Q: What does r²SCAN give for orthorhombic LuRu2RhB2 (No. 65)?
A: The density is 10.81 g/cm³, the mean distance to the nearest neighbour is 2.306 Å, the lattice constant a is 5.518 Å, the lattice constant b is 9.316 Å, the lattice constant c is 2.998 Å and the mean distance from the Lu site to its 20 nearest neighbours is 3.109 Å.

Q: What does vdW-DF-cx give for tetragonal LaScSb (No. 139)?
A: The volume is 28.1 Å³/atom.

Q: What does r²SCAN give for Nb3Co2In3 (P-62m) (remark: without LO-TO splitting)?
A: The highest zone-center phonon frequency is 213 cm-1.

Task: estimate the TASK result for monoclinic GaAlB2As4 (No. 8).
Answer: computed band gap 1.30 eV